Simulation summary

hydroxylated α-cristobalite SiO₂(101) with 4.9 single silanols per nm², reaction O-CrO2Cl* + H2O → O-CrO2(OH)* + HCl (co-reactant's ligand exchange; following O-H* + CrO2Cl2 → O-CrO2Cl* + HCl; the grafted Cr is bonded to one O of the surface), slab model with a 1.63 nm² lateral cell by HSE06-D3(BJ)//r2SCAN+rVV10 (remark: r2SCAN+rVV10 missed its lab check on barriers) => activation barrier (from the adsorbed state) 0.85 eV, transition-state energy (relative to the separated reactants) 0.19 eV, reverse barrier (from the adsorbed products) 0.30 eV, overall barrier (largest rise from any state to a later one, desorption included) 0.93 eV